Computed values

We ran SG4 on MoRhP (Pnma) and found that its calculated band-gap energy is 0.00 eV.
We ran HSE06 on monoclinic Fe2Sc4Si3Ge (Cm) and found that its calculated band-gap energy is 0.00 eV.